Simulation summary

PBEsol predicts that monoclinic Cd5HgSe3Te3 (#8) (+0.5% uniaxial strain along [100]) has a longest distance from Te to its first shell of neighbours of 2.816 Å and a mean transverse strain of -0.187 %.